Compound; Space group; System; Method; Remark; Result
ErNaTe₂; No. 166; -; MACE-MPA-0 (machine-learned potential); -; "elastic modulus C44 15.58 GPa; Voigt-Reuss-Hill Poisson ratio ν_VRH 0.226; longitudinal sound velocity vl (polycrystalline) 3.048 km/s; transverse acoustic velocity vT in polycrystalline form 1.814 km/s; θD^el 188.8 K"
Mn₂BeSe₂Te; No. 156; -; PBEsol; not the ground state; "elastic modulus C44 13.01 GPa; largest local magnetic moment (spin contribution) 4.313 Bohr magnetons; Voigt-Reuss-Hill Poisson ratio ν_VRH 0.352; longitudinal sound velocity vl (polycrystalline) 3.997 km/s; transverse acoustic velocity vT in polycrystalline form 1.909 km/s; θD^el 221.9 K"
Ga₂Ca₃O₆; No. 139; -; MACE-MPA-0 (machine-learned potential); -; "elastic modulus C44 56.26 GPa; Voigt-Reuss-Hill Poisson ratio ν_VRH 0.339"
NiAg2Cu4; R3m; -; EAM (force field); -; "elastic modulus C44 31.01 GPa; Voigt-Reuss-Hill Poisson ratio ν_VRH 0.383; longitudinal sound velocity vl (polycrystalline) 4.121 km/s; transverse acoustic velocity vT in polycrystalline form 1.793 km/s; θD^el 252.5 K"
ZnSn₄Te₅; No. 139; -; PET-OMat-S (machine-learned potential); -; "elastic modulus C44 11.02 GPa; Voigt-Reuss-Hill Poisson ratio ν_VRH 0.279; longitudinal sound velocity vl (polycrystalline) 3.195 km/s; transverse acoustic velocity vT in polycrystalline form 1.768 km/s; θD^el 186.2 K"
CdGeCl₆; No. 148; -; SevenNet-0+D3(BJ) (machine-learned potential); -; "elastic modulus C44 17.44 GPa; Voigt-Reuss-Hill Poisson ratio ν_VRH 0.284; longitudinal sound velocity vl (polycrystalline) 3.802 km/s; transverse acoustic velocity vT in polycrystalline form 2.089 km/s; θD^el 242.3 K"
Cd5HgS5Te; P3m1; -; PBEsol; -; "elastic modulus C44 13.01 GPa; Voigt-Reuss-Hill Poisson ratio ν_VRH 0.375; longitudinal sound velocity vl (polycrystalline) 3.738 km/s; transverse acoustic velocity vT in polycrystalline form 1.673 km/s; θD^el 188.8 K"
Ag3LaZr2; P4/mmm; -; SevenNet-l3i5 (machine-learned potential); -; "elastic modulus C44 30.42 GPa; Voigt-Reuss-Hill Poisson ratio ν_VRH 0.418"
Zr5Ta; P-62m; -; EAM (force field); -; "elastic modulus C44 28.85 GPa; Voigt-Reuss-Hill Poisson ratio ν_VRH 0.366; longitudinal sound velocity vl (polycrystalline) 4.271 km/s; transverse acoustic velocity vT in polycrystalline form 1.961 km/s; θD^el 233.6 K"
Cu₂Cs₃I; No. 123; -; LDA; -; "elastic modulus C44 4.32 GPa; Voigt-Reuss-Hill Poisson ratio ν_VRH 0.297; longitudinal sound velocity vl (polycrystalline) 2.352 km/s; transverse acoustic velocity vT in polycrystalline form 1.263 km/s; θD^el 126.8 K"
Fe9Al2Pt; P-3m1; -; PET-OMat-S (machine-learned potential); -; "elastic modulus C44 35.57 GPa; Voigt-Reuss-Hill Poisson ratio ν_VRH 0.381; longitudinal sound velocity vl (polycrystalline) 4.764 km/s; transverse acoustic velocity vT in polycrystalline form 2.093 km/s; θD^el 303.8 K"
Ni₁₂Ti₂Si₇; No. 147; -; MACE-MPA-0 (machine-learned potential); -; "elastic modulus C44 91.15 GPa; Voigt-Reuss-Hill Poisson ratio ν_VRH 0.335; longitudinal sound velocity vl (polycrystalline) 6.004 km/s; transverse acoustic velocity vT in polycrystalline form 2.993 km/s; θD^el 435.5 K"
Ru₃MnNb₂; No. 123; -; PET-OMat-S (machine-learned potential); not the ground state; "elastic modulus C44 77.26 GPa; Voigt-Reuss-Hill Poisson ratio ν_VRH 0.334; longitudinal sound velocity vl (polycrystalline) 5.596 km/s; transverse acoustic velocity vT in polycrystalline form 2.793 km/s; θD^el 374.5 K"
TlSrO₆Br; No. 149; -; PBEsol; -; "elastic modulus C44 32.14 GPa; Voigt-Reuss-Hill Poisson ratio ν_VRH 0.326; longitudinal sound velocity vl (polycrystalline) 4.624 km/s; transverse acoustic velocity vT in polycrystalline form 2.348 km/s; θD^el 320.9 K"
CoRu₇W₂; No. 156; -; PET-OMat-S (machine-learned potential); -; "elastic modulus C44 113.5 GPa; Voigt-Reuss-Hill Poisson ratio ν_VRH 0.305; longitudinal sound velocity vl (polycrystalline) 5.636 km/s; transverse acoustic velocity vT in polycrystalline form 2.984 km/s; θD^el 412.0 K"
Ti3VMoN5; R3m; -; MACE-MPA-0 (machine-learned potential); -; "elastic modulus C44 160.2 GPa; Voigt-Reuss-Hill Poisson ratio ν_VRH 0.294; longitudinal sound velocity vl (polycrystalline) 8.166 km/s; transverse acoustic velocity vT in polycrystalline form 4.410 km/s; θD^el 692.1 K"
ordered Y₂SiSe₀.₅S₀.₅; No. 160; -; SevenNet-0 (machine-learned potential); -; "elastic modulus C44 38.91 GPa; Voigt-Reuss-Hill Poisson ratio ν_VRH 0.333; longitudinal sound velocity vl (polycrystalline) 4.489 km/s; transverse acoustic velocity vT in polycrystalline form 2.248 km/s; θD^el 259.6 K"
Ta7V; R-3m; -; SevenNet-l3i5 (machine-learned potential); -; "elastic modulus C44 21.42 GPa; Voigt-Reuss-Hill Poisson ratio ν_VRH 0.450; longitudinal sound velocity vl (polycrystalline) 3.816 km/s; transverse acoustic velocity vT in polycrystalline form 1.150 km/s; θD^el 149.4 K"
Li₂SrSe₂; No. 141; -; SevenNet-0+D3(BJ) (machine-learned potential); -; "elastic modulus C44 8.16 GPa; Voigt-Reuss-Hill Poisson ratio ν_VRH 0.316; longitudinal sound velocity vl (polycrystalline) 4.033 km/s; transverse acoustic velocity vT in polycrystalline form 2.090 km/s; θD^el 240.0 K"
AlTaHf; No. 194; same cell size and shape as HfZrAl; HSE06; -; "elastic modulus C44 53.28 GPa; Voigt-Reuss-Hill Poisson ratio ν_VRH 0.246; longitudinal sound velocity vl (polycrystalline) 4.155 km/s; transverse acoustic velocity vT in polycrystalline form 2.411 km/s; θD^el 292.4 K"
GaZnMn₄C₂; No. 187; -; MACE-MPA-0 (machine-learned potential); -; "elastic modulus C44 83.95 GPa; Voigt-Reuss-Hill Poisson ratio ν_VRH 0.216; longitudinal sound velocity vl (polycrystalline) 5.709 km/s; transverse acoustic velocity vT in polycrystalline form 3.435 km/s; θD^el 508.8 K"
B₄P₃As; No. 160; -; PET-OMat-S+D3(BJ) (machine-learned potential); -; "elastic modulus C44 132.1 GPa; Voigt-Reuss-Hill Poisson ratio ν_VRH 0.139; HV (empirical estimate) 21.73 GPa; longitudinal sound velocity vl (polycrystalline) 9.671 km/s; transverse acoustic velocity vT in polycrystalline form 6.262 km/s; θD^el 894.9 K"
In2Ga2BSb5; R3m; -; PET-OMAD-S (machine-learned potential); -; "elastic modulus C44 19.95 GPa; Voigt-Reuss-Hill Poisson ratio ν_VRH 0.306; HV (empirical estimate) 3.302 GPa; longitudinal sound velocity vl (polycrystalline) 3.688 km/s; transverse acoustic velocity vT in polycrystalline form 1.951 km/s; θD^el 212.3 K"
Nb7Ni; I4/mmm; -; MACE-MPA-0 (machine-learned potential); -; "elastic modulus C44 24.56 GPa; Voigt-Reuss-Hill Poisson ratio ν_VRH 0.408; longitudinal sound velocity vl (polycrystalline) 5.274 km/s; transverse acoustic velocity vT in polycrystalline form 2.078 km/s; θD^el 271.0 K"
W₈Nb; No. 139; -; MACE-MPA-0 (machine-learned potential); -; "elastic modulus C44 128.5 GPa; Voigt-Reuss-Hill Poisson ratio ν_VRH 0.320; longitudinal sound velocity vl (polycrystalline) 5.530 km/s; transverse acoustic velocity vT in polycrystalline form 2.848 km/s; θD^el 374.8 K"
MgAs2O6; P-421m; -; r2SCAN; -; "elastic modulus C44 93.79 GPa; Voigt-Reuss-Hill Poisson ratio ν_VRH 0.274"
IrCa₂O₄; No. 123; -; SevenNet-0 (machine-learned potential); -; "elastic modulus C44 19.68 GPa; Γ-point frequency of the computational cell's topmost phonon branch 691.5 cm⁻¹; Voigt-Reuss-Hill Poisson ratio ν_VRH 0.323; longitudinal sound velocity vl (polycrystalline) 4.340 km/s; transverse acoustic velocity vT in polycrystalline form 2.221 km/s; θD^el 304.6 K"
Al₂GaB₂Sb₅; No. 160; -; PET-MAD-S 1.6 (machine-learned potential); -; "elastic modulus C44 34.28 GPa; Voigt-Reuss-Hill Poisson ratio ν_VRH 0.246; HV (empirical estimate) 5.842 GPa; longitudinal sound velocity vl (polycrystalline) 4.750 km/s; transverse acoustic velocity vT in polycrystalline form 2.757 km/s; θD^el 313.2 K"
Sn₃Pb₅; No. 123; -; PET-OMat-S (machine-learned potential); -; "elastic modulus C44 5.88 GPa; Voigt-Reuss-Hill Poisson ratio ν_VRH 0.409; longitudinal sound velocity vl (polycrystalline) 2.240 km/s; transverse acoustic velocity vT in polycrystalline form 0.879 km/s; θD^el 94.78 K"
PdCo₅; No. 164; -; MACE-MPA-0 (machine-learned potential); -; "elastic modulus C44 81.29 GPa; Voigt-Reuss-Hill Poisson ratio ν_VRH 0.284; longitudinal sound velocity vl (polycrystalline) 5.768 km/s; transverse acoustic velocity vT in polycrystalline form 3.168 km/s; θD^el 461.5 K"
MoTa₄; No. 87; -; PET-OMat-S (machine-learned potential); -; "elastic modulus C44 47.64 GPa; Voigt-Reuss-Hill Poisson ratio ν_VRH 0.377; longitudinal sound velocity vl (polycrystalline) 4.170 km/s; transverse acoustic velocity vT in polycrystalline form 1.851 km/s; θD^el 238.5 K"
Co3Pt5; P4/mmm; -; EAM (force field); -; "elastic modulus C44 99.18 GPa; Voigt-Reuss-Hill Poisson ratio ν_VRH 0.370; longitudinal sound velocity vl (polycrystalline) 4.416 km/s; transverse acoustic velocity vT in polycrystalline form 2.008 km/s; θD^el 283.6 K"